Calculated properties

When Pb2SnF6 [I4/mmm] is calculated with a learned potential, harmonic, on a structure that the potential relaxed and DFT didn't, the lowest Γ-point optical phonon frequency from a machine-learned potential (negative if imaginary) is -121 cm⁻¹, the highest zone-centre mode wavenumber from an ML force field neglecting LO/TO splitting is 343 cm⁻¹, the lowest phonon frequency at cell-doubling wavevectors from a machine-learning potential (negative if imaginary) is -131 cm⁻¹, the largest imaginary phonon frequency from a machine-learning potential (given as negative, 0 if none) is -131 cm⁻¹ and the MLIP maximum phonon frequency is 353 cm⁻¹.
We ran PET-MAD, harmonic (on a structure that the potential relaxed and DFT didn't) on V2H [P42/nnm] (element: H) and found that its lowest Γ-point optical phonon frequency from a machine-learned potential (negative if imaginary) is 171 cm⁻¹, its highest zone-centre mode wavenumber from an ML force field neglecting LO/TO splitting is 1612 cm⁻¹, its lowest phonon frequency at cell-doubling wavevectors from a machine-learning potential (negative if imaginary) is 94 cm⁻¹, its largest imaginary phonon frequency from a machine-learning potential (given as negative, 0 if none) is 0 cm⁻¹, its MLIP maximum phonon frequency is 1639 cm⁻¹ and its average phonon frequency from a machine-learning interatomic potential is 620 cm⁻¹.
We ran a learned potential, harmonic, on a structure that the potential relaxed and DFT didn't on Sr2AuAs [Fm-3m] (element: Sr) and found that its lowest Γ-point optical phonon frequency from a machine-learned potential (negative if imaginary) is 69 cm⁻¹, its highest zone-centre mode wavenumber from an ML force field neglecting LO/TO splitting is 131 cm⁻¹, its lowest phonon frequency at cell-doubling wavevectors from a machine-learning potential (negative if imaginary) is 42 cm⁻¹, its largest imaginary phonon frequency from a machine-learning potential (given as negative, 0 if none) is 0 cm⁻¹, its MLIP maximum phonon frequency is 177 cm⁻¹ and its average phonon frequency from a machine-learning interatomic potential is 95 cm⁻¹.
We ran PET-MAD, harmonic (on a structure that the potential relaxed and DFT didn't) on Ga5Te6Cl3 [Pm] and found that its lowest Γ-point optical phonon frequency from a machine-learned potential (negative if imaginary) is 30 cm⁻¹, its highest zone-centre mode wavenumber from an ML force field neglecting LO/TO splitting is 383 cm⁻¹, its lowest phonon frequency at cell-doubling wavevectors from a machine-learning potential (negative if imaginary) is 8 cm⁻¹, its largest imaginary phonon frequency from a machine-learning potential (given as negative, 0 if none) is 0 cm⁻¹, its MLIP maximum phonon frequency is 384 cm⁻¹ and its average phonon frequency from a machine-learning interatomic potential is 136 cm⁻¹.
We ran PET-MAD, harmonic (on a structure that the potential relaxed and DFT didn't) on NaAg2HS2 [P3m1] and found that its lowest Γ-point optical phonon frequency from a machine-learned potential (negative if imaginary) is 29 cm⁻¹, its highest zone-centre mode wavenumber from an ML force field neglecting LO/TO splitting is 2385 cm⁻¹, its lowest phonon frequency at cell-doubling wavevectors from a machine-learning potential (negative if imaginary) is -10 cm⁻¹, its largest imaginary phonon frequency from a machine-learning potential (given as negative, 0 if none) is -10 cm⁻¹ and its MLIP maximum phonon frequency is 2405 cm⁻¹.
We ran a learned potential, harmonic, on a structure that the potential relaxed and DFT didn't on CaMg4Ag2Ge2 [P4/mmm] (element: Ca) and found that its lowest Γ-point optical phonon frequency from a machine-learned potential (negative if imaginary) is 85 cm⁻¹, its highest zone-centre mode wavenumber from an ML force field neglecting LO/TO splitting is 290 cm⁻¹, its lowest phonon frequency at cell-doubling wavevectors from a machine-learning potential (negative if imaginary) is 35 cm⁻¹, its largest imaginary phonon frequency from a machine-learning potential (given as negative, 0 if none) is 0 cm⁻¹, its MLIP maximum phonon frequency is 319 cm⁻¹ and its average phonon frequency from a machine-learning interatomic potential is 159 cm⁻¹.
We ran PET-MAD, harmonic, on a structure that the potential relaxed and DFT didn't on YCu2Ag3 [P6/mmm] (element: Y) and found that its lowest Γ-point optical phonon frequency from a machine-learned potential (negative if imaginary) is 30 cm⁻¹, its highest zone-centre mode wavenumber from an ML force field neglecting LO/TO splitting is 251 cm⁻¹, its lowest phonon frequency at cell-doubling wavevectors from a machine-learning potential (negative if imaginary) is -35 cm⁻¹, its largest imaginary phonon frequency from a machine-learning potential (given as negative, 0 if none) is -35 cm⁻¹ and its MLIP maximum phonon frequency is 273 cm⁻¹.
We ran a learned potential, harmonic, on a structure that the potential relaxed and DFT didn't on K2Li4Cu9Si5 [P4/nmm] (element: K) and found that its lowest Γ-point optical phonon frequency from a machine-learned potential (negative if imaginary) is 22 cm⁻¹, its highest zone-centre mode wavenumber from an ML force field neglecting LO/TO splitting is 459 cm⁻¹, its lowest phonon frequency at cell-doubling wavevectors from a machine-learning potential (negative if imaginary) is -5 cm⁻¹ and its MLIP maximum phonon frequency is 467 cm⁻¹.
We ran a learned potential, harmonic, on a structure that the potential relaxed and DFT didn't on NaCo2P2 [I4/mmm] and found that its lowest Γ-point optical phonon frequency from a machine-learned potential (negative if imaginary) is 149 cm⁻¹, its highest zone-centre mode wavenumber from an ML force field neglecting LO/TO splitting is 387 cm⁻¹, its lowest phonon frequency at cell-doubling wavevectors from a machine-learning potential (negative if imaginary) is 42 cm⁻¹, its largest imaginary phonon frequency from a machine-learning potential (given as negative, 0 if none) is 0 cm⁻¹, its MLIP maximum phonon frequency is 400 cm⁻¹ and its average phonon frequency from a machine-learning interatomic potential is 246 cm⁻¹.
We ran PET-MAD, harmonic (on a structure that the potential relaxed and DFT didn't) on AgLuS2 [I41md] (element: Ag) and found that its lowest Γ-point optical phonon frequency from a machine-learned potential (negative if imaginary) is 20 cm⁻¹, its highest zone-centre mode wavenumber from an ML force field neglecting LO/TO splitting is 290 cm⁻¹, its lowest phonon frequency at cell-doubling wavevectors from a machine-learning potential (negative if imaginary) is 18 cm⁻¹ and its MLIP maximum phonon frequency is 350 cm⁻¹.
We ran PET-MAD, harmonic (on a structure that the potential relaxed and DFT didn't) on lithium aluminate [R-3m] (element: Li) and found that its lowest Γ-point optical phonon frequency from a machine-learned potential (negative if imaginary) is 263 cm⁻¹, its highest zone-centre mode wavenumber from an ML force field neglecting LO/TO splitting is 733 cm⁻¹, its lowest phonon frequency at cell-doubling wavevectors from a machine-learning potential (negative if imaginary) is 117 cm⁻¹, its largest imaginary phonon frequency from a machine-learning potential (given as negative, 0 if none) is 0 cm⁻¹, its MLIP maximum phonon frequency is 871 cm⁻¹ and its average phonon frequency from a machine-learning interatomic potential is 459 cm⁻¹.
When BaVO3F [Pnma] is calculated with a learned potential, harmonic, on a structure that the potential relaxed and DFT didn't, the lowest Γ-point optical phonon frequency from a machine-learned potential (negative if imaginary) is -43 cm⁻¹, the highest zone-centre mode wavenumber from an ML force field neglecting LO/TO splitting is 963 cm⁻¹, the lowest phonon frequency at cell-doubling wavevectors from a machine-learning potential (negative if imaginary) is -31 cm⁻¹, the largest imaginary phonon frequency from a machine-learning potential (given as negative, 0 if none) is -43 cm⁻¹ and the MLIP maximum phonon frequency is 1018 cm⁻¹.